Simulation summary

* 3C-SiC, Al_{Si}-V_{C} pair, 3C polytype, charge 0, spin 1/2, about Cs symmetry, nucleus: Si with 3 C at 1.86 to 1.91 Å, 3.22 Å from the atom with the most spin, mean of 2 alike: DD-PBE0 on HSE06 geometries (remark: the isotropic part lacks core polarization) Fermi-contact hyperfine coupling a for silicon-29 -83.8 MHz, silicon-29 dipolar hyperfine coupling constant (A∥ − A_iso)/2 -10.1 MHz
* diamond cubic Si in Fd-3m, Bi on Si's site next to Te on Si's site, charge 0, spin 1/2, about C3v symmetry, nucleus: Si with 4 Si at 2.35 to 2.36 Å, 5.72 Å from the atom with the most spin, mean of 6 alike: DD-PBE0 on HSE06 geometries (remark: probably depends on the cell's size; the isotropic part lacks core polarization) Fermi-contact hyperfine coupling a for silicon-29 -20.8 MHz, silicon-29 dipolar hyperfine coupling constant (A∥ − A_iso)/2 -0.31 MHz
* HfSiO4 in I41/amd, La on Hf's site next to interstitial H, charge +1, spin 1/2, about C1 symmetry, nucleus: Si with 4 O at 1.61 to 1.66 Å, 2.83 Å from the atom with the most spin: r2SCAN on HSE06 geometries (remark: the defect's images may have set the spin's place; the isotropic part lacks core polarization) Fermi-contact hyperfine coupling a for silicon-29 13.8 MHz, silicon-29 dipolar hyperfine coupling constant (A∥ − A_iso)/2 -0.52 MHz
* beta-Si3N4 in P63/m, Se on N's site, charge -2, spin 1/2, on the N site with 3 Si at a mean 1.74 Å, about C1 symmetry, nucleus: Si with 3 N at 1.78 to 1.81 Å and 1 Se at 2.33 Å, with the most spin: HSE (remark: this charge is never the stable one; the isotropic part lacks core polarization) Fermi-contact hyperfine coupling a for silicon-29 -445 MHz, silicon-29 dipolar hyperfine coupling constant (A∥ − A_iso)/2 -33.8 MHz
* zinc-blende Si0.5Ge0.5, Sn_{Ge}-V_{Si} pair, an ordered alloy, charge -1, spin 1/2, about Cs symmetry, nucleus: Si with 4 Ge at 2.39 to 2.40 Å, 7.14 Å from the atom with the most spin, mean of 2 alike: DD-PBE0 on HSE06 geometries (remark: sensitive to the k-mesh; the isotropic part lacks core polarization) Fermi-contact hyperfine coupling a for silicon-29 -3.78 MHz, silicon-29 dipolar hyperfine coupling constant (A∥ − A_iso)/2 -1.80 MHz
* Si2N2O in Cmc21, point defect Cr_{Si}, charge +1, spin 1/2, about C1 symmetry, nucleus: Si with 1 O at 1.61 Å and 3 N at 1.71 to 1.77 Å, 3.02 Å from the atom with the most spin: HSE (remark: the isotropic part lacks core polarization) Fermi-contact hyperfine coupling a for silicon-29 -26.9 MHz, silicon-29 dipolar hyperfine coupling constant (A∥ − A_iso)/2 -2.21 MHz